Computed values

At the r²SCAN+rVV10 level, a C atom (in C13H17HfO; bonded to 3 H and C; C-C 1.49 Å) of reacted Hf(MeCp)2Me(OMe) (split into C13H17HfO (on Ru) and CH3 (on Ru)) on Ru(0001) (clean surface) (coverage 0.63 per nm²) (remark: other products may be lower) shows a length of the shortest carbon–hydrogen bond of 1.09 angstrom, a d$_{max}$(C–H) of 1.10 angstrom and a vertical distance above the highest heavy atom of the adsorbate-free surface of 3.4 angstrom.